Computed values

Pb3ZrHf2O9 (Pmm2, #25) / r²SCAN / volume: 14.4 Å³ per atom
RhCuAl4 (I422), +1% uniaxial strain along [110] / GGA-PBE / volume: 15.4 Å³ per atom
Se2MoO9 (Cmmm, #65) / GGA-PBE / volume: 14.7 Å³ per atom
RbNb2O5 (Cmmm) / GGA-PBEsol / volume: 12.6 Å³ per atom